We ran transition-state theory on rev-vdW-DF2//r²SCAN+rVV10 (no better than guessing on published processes) on the initial uptake of HfCl4 after the inhibitor butanal (100 Pa; a full layer wherever it stays) on pair of bare Ru(0001) and, as its reference, amorphous HfO<sub>2</sub> with 6.7 OH/nm² (precursor supplied at 10 Pa) (remark: this method missed its lab check on sticking probabilities; first steps on ideal surfaces, not a film's selectivity; one patch of a glass that a learned potential made; this approach missed its lab check on selectivity; uptake on HfO2 is rough; uptake on Ru(0001) is rough) and found that its base-10 logarithm of the uptake rate on Ru(0001) relative to HfO<sub>2</sub> at 150 °C is -3.2, its base-10 logarithm of the uptake rate on Ru(0001) relative to HfO<sub>2</sub> at 250 °C is -3.4 and its base-10 logarithm of the uptake rate on Ru(0001) relative to HfO<sub>2</sub> at 350 °C is -3.6.